Simulation summary

compound  symmetry  case  method  remark  result
H-terminated Si(110) (one H per surface Si atom)  -  etch step (*Si)(*SiH)SiF2 + HF(g) + HF(g) → (*SiH)SiF3 + *SiH + HF(g) (HF breaking the Si-Si back bond, with a second HF as the proton's relay; once the site has reacted with 1 HF), 1.25 nm² surface cell  rev-vdW-DF2//r2SCAN+rVV10  r2SCAN+rVV10 missed its lab check on barriers; a higher saddle may lie on the way  barrier height ΔE‡ above the adsorbed pre-reaction complex 1.36 eV; ΔETS vs. isolated reactants 0.67 eV; reverse energy barrier ΔE‡ relative to an intermediate 2.71 eV
isolated slab with 6 metal-atom layers built from bulk ferroelectric Pca21 HfO2 in the (001) orientation  -  polar axis c, 1×2 cell, with 2 × (OH⁻ added on the positive face and H⁺ added on the negative face), doped with 1 La for Hf and 1 interstitial H per 52 Å² cell, dopants in the middle layers  r2SCAN+rVV10  not checked against measurements  dissolution energy of hexagonal La2O3 together with H2O (displaced host cations form monoclinic HfO2) -0.024 eV per La
4H-SiC  P63mc  vacancy of C next to a vacancy of C, on the quasi-cubic site of C and the quasi-cubic site of C, net spin 1 μB at charge -1 and 0 μB at charge -2  DD-r2SCAN  such values missed their lab check  E(q = -1, Req of q = -2) − E(q = -1, Req of q = -1) 0.48 eV; HR factor, q = -1, starting at the q = -2 geometry 15; accepting-mode phonon energy ħΩ for charge state -1, along the -1/-2 configuration coordinate 27 meV; E(q = -2, Req of q = -1) − E(q = -2, Req of q = -2) 0.42 eV; HR factor, q = -2, starting at the q = -1 geometry 10; accepting-mode phonon energy ħΩ for charge state -2, along the -1/-2 configuration coordinate 34 meV
single Ta adatom at a triangular-microfacet step edge (B step) on the (111) face of Cu  -  -  transition-state theory on RPBE with r2SCAN+rVV10's prefactor  the same calculation in r2SCAN+rVV10 missed its lab check on barriers; the adatom is metastable, as it's lower once it enters or rearranges the surface; functionals disagree on its spin  hopping rate per path for step descent at 25 °C 0.00020 s⁻¹; hopping rate per path for step descent at 100 °C 0.31 s⁻¹; hopping rate per path for step descent at 250 °C 1300 s⁻¹; hopping rate per path for step descent at 400 °C 140000 s⁻¹
Ta(HCl)(NH2)* dissociation into Ta(NH2)* + HCl* on the nitrogen-terminated (10-11) surface of ε-TaN  -  -  RPBE//rev-vdW-DF2  freeing the products takes more than this barrier; the barrier may be far too high, as the path may not begin at the reactant's lowest pose; a reactant or product has no intact minimum; further bonds break past the saddle  transition-state energy relative to the adsorbed reactant 0.35 eV
Al-doped polar orthorhombic HfO2 (Pca2₁) with Al on 6.25% of cation sites and charge-compensating vacancies on 1.56% of O sites  -  ε = +1% (biaxial), (111) film, Hf30Al2O63 SQS supercell, uniform P reversal, oxygen moving across the cation planes via a Pbcm structure  r2SCAN+rVV10  this method missed its lab check; real films switch at far lower fields  intrinsic switching field from the maximum slope of the energy path, forward 18.3 MV/cm; Ec,int from the path's maximum slope, backward direction 17.4 MV/cm
single Sb atom on free-standing ML 1T-HfS2 with a top-bottom S vacancy pair at the shortest possible separation  -  -  rev-vdW-DF2 on r2SCAN+rVV10 geometries  the same calculation in r2SCAN+rVV10 missed its lab check; may not be converged  binding energy at the global-minimum site with respect to the free atom, positive if bound 4.14 eV; penetration transition-state energy vs. free atom -2.07 eV; energy at the most stable site relative to an adatom on the pristine sheet -3.34 eV; energy relative to an adatom on the pristine sheet at the transition state for passing through -1.27 eV
gas-phase dissociative ionization e⁻ + Ta(NtBu)(NEtMe)2 → Ta(NEtMe)2⁺ (rearranged) + NtBu + 2 e⁻  -  -  B2GP-PLYP-D3(BJ)//ωB97X-D3(BJ)  not checked against measurements; a ground state's spin is unsure  thermochemical threshold at 0 K 11.61 eV
Ge  -  vacancy–F complex (Va_Ge–F_i), total spin moment of 0 μB in the +1 charge state and 1 μB in the 0 charge state  HSE06 hybrid DFT  the carrier changes its orbital on the way; such barriers missed their lab check, and real ones can be far lower  Marcus activation energy for electron capture by the defect in charge state +1 0.53 eV; classical hole capture barrier at charge 0 from the configuration coordinate diagram 0.02 eV; ΔEb for h⁺ capture (Marcus), initial charge state 0 0.01 eV
polar orthorhombic (Pca21) HfO2 with Zr on 50% of the cation sites, with the dopants filling adjacent cation planes in turn, normal to the polar phase's b axis  -  stress-free, Hf16Zr16O64 cell, uniform polarization reversal with the polar and spacer layers swapping roles  GGA-PBEsol  the same calculation in r2SCAN+rVV10 missed its lab check; another path to the same state is lower; real films switch at far lower fields  intrinsic switching field from the maximum slope of the energy path, forward 17.0 MV/cm; Ec,int from the path's maximum slope, backward direction 16.9 MV/cm
scission of surface-bound Rh(CH2CHCH2)(CO)2 into surface-bound Rh(CH2CHCH2)(CO) and CO on Rh(211)  -  -  r2SCAN+rVV10//rev-vdW-DF2  the same calculation in rev-vdW-DF2 missed its lab check; the slab's lower magnetic state isn't used  transition-state energy relative to the adsorbed reactant 0.13 eV; transition-state level on the energy profile, with the gas-phase reactant as zero -4.77 eV
SiBr3CH3* on Si-terminated t-WSi2(112)  -  -  detailed balance with unit sticking on r2SCAN+rVV10//rev-vdW-DF2  the same calculation in rev-vdW-DF2 missed its lab check on binding energies  log10 k_des(200 °C) in s⁻¹ 11.7; log10 k_des(300 °C) in s⁻¹ 12.5; log10 k_des(400 °C) in s⁻¹ 13.1
wz-GaN with Si and compensating vacancies on 6.25% and 2.08% of the cation lattice sites, respectively  -  σ = 0, Ga44Si3N48 SQS (one configuration), homogeneous P reversal, wurtzite → h-BN-like → inverted wurtzite  GGA-PBEsol  the same calculation in r2SCAN+rVV10 missed its lab check; real films switch at far lower fields  intrinsic switching field from the maximum slope of the energy path, forward 38.7 MV/cm; Ec,int from the path's maximum slope, backward direction 38.7 MV/cm
indium gallium zinc oxide (InGaZnO4)  No. 10  N–vacancy complex (N_O–Va_In), ordered cation arrangement, most stable geometry at each charge q  HSE06 hybrid DFT  depends on the cell's size; not checked against measurements  change in charged-state formation energy at EF = VBM, q = +2, hydrostatic ΔV/V = -1.5% 234 meV; change in charged-state formation energy at EF = VBM, q = +2, hydrostatic ΔV/V = +1.5% -262 meV; ΔE_form (-2% biaxial strain, (001) plane, q = +2, EF at VBM) -554 meV; ΔE_form (+2% biaxial strain, (001) plane, q = +2, EF at VBM) 313 meV; change in defect formation energy at -1% strain under uniaxial stress along [100], charge state +2, Fermi level at the VBM -2 meV; change in defect formation energy at +1% strain under uniaxial stress along [100], charge state +2, Fermi level at the VBM -14 meV
the gas-phase dissociative electron attachment e⁻ + SbH2Ph → SbHPh + H⁻  -  -  r2SCAN-D4//ωB97X-D3(BJ)  not checked against measurements  thermochemical threshold at 0 K 1.94 eV
β-Ga2O3  -  Y replacing Ga (Y_Ga), oct. Ga site, uncharged, defect conc. 1E20/cm³, direction-averaged  r2SCAN + T-matrix and Boltzmann transport  this method missed its lab check  phononic thermal conductivity kph at 200 K 23.3 W/(m·K); phononic thermal conductivity kph at 400 K 11.4 W/(m·K); phononic thermal conductivity kph at 600 K 7.73 W/(m·K)
single Cu adatom on the Mo(110) surface alloy with 25 at.% Ag in the outermost layer  -  -  r2SCAN+rVV10  the added element's arrangement is assumed  ΔEex (exchange with a surface atom) -0.598 eV
bixbyite In2O3  Ia-3  Hf on In's site, charge +1, on the In site with 6 O at 2.13 to 2.23 Å, atom: In with 6 O at 2.17 to 2.24 Å, 3.4 Å from the defect  PBEsol ΔSCF on r2SCAN geometries  such values missed their lab check, which had only other elements  In 3d binding energy shift with respect to the corresponding site in the pristine bulk 0.43 eV; In 3d core-level binding energy shift relative to the average over In sites in the perfect crystal 0.39 eV
HfO2 (amorphous, 6.7 surface F per nm²)  -  inhibitor layer of butanethiol (bound by BuSH + F* → C4H9S* + HF), 1.19 nm² supercell  rev-vdW-DF2//r2SCAN+rVV10  r2SCAN+rVV10 missed its lab check on layers' densities and losses; one patch of a glass that a learned potential made; sensitive to the site; the full layer is unfavourable at 200 °C and 100 Pa; the slab has a lower form; this layer may not form  differential adsorption reaction energy per molecule, 3.3 → 4.2 molecules/nm² (negative = exothermic) 0.66 eV; differential adsorption reaction energy per molecule, 4.2 → 5 molecules/nm² (negative = exothermic) 1.22 eV
decomposition of adsorbed BH2N(C(CH3)(NCH3))(CH3) to adsorbed N,N'-dimethylacetamidinate and adsorbed BH2 over Ru(10-15)  -  Me-amd: N,N'-dimethylacetamidinate  RPBE//rev-vdW-DF2  -  transition-state energy relative to the adsorbed reactant 0.41 eV; transition-state level on the energy profile, with the gas-phase reactant as zero -1.12 eV
a-InGaZnO (In:Ga:Zn = 10:1:1)  -  O atom (bonded to 2 In and 1 Ga; 3.02 Å from the defect) at interstitial H (charge -1; as a hydroxyl; nearest metals In at 2.6 Å, In at 2.6 Å, In at 2.8 Å, In at 2.9 Å and In at 3.0 Å)  LAK on r2SCAN geometries  such values missed their lab check; a learned potential made the glass; it may ionize in a larger cell; metals trap two of the electrons, and in HSE06 such forms are almost never as stable as charge +1; includes a lasting rearrangement of the glass  C_Q(¹⁷O) 3.37 MHz
transition state of the gas-phase silylation Ir(CH2CHCHCH2)Cp + SiH4 → Ir(CH2CHCHCH2)(SiH3) + CpH  -  S = 0 pathway, step 1 of 2  ωB97X-D3(BJ)  -  magnitude of ν_imag 190 cm⁻¹; length of the additional Ir-H bond between the two reactants 2.08 Å; order of the additional iridium-hydrogen bond between the two reacting species from Mayer analysis 0.14; Hirshfeld group charge Q of the atoms originating from the first reactant 0.02 e
breaking of the Si-Si bond in SiH2-SiH2 by HF2⁻ in water (amorphous silicon modeled as the ring SiH2(SiH2)4)  -  1 M etchant, 3 more waters treated explicitly, associative channel  ωB97M-V/C-PCM//B3LYP-D4  this method missed its lab check; no saddle was found, so a constrained structure stands in for it; in ωB97M-V/SMD it lies below a neighboring minimum, so is no barrier from that side  free energy of the Si–Si cleavage transition state TS2 at 25 °C relative to the reactants at infinite separation 78.5 kJ/mol
dissociative ionization of gaseous SeF by electron impact to form Se⁺ + F + 2 e⁻  -  -  r2SCAN-D4//ωB97X-D3(BJ)  not checked against measurements  thermochemical threshold at 0 K 13.27 eV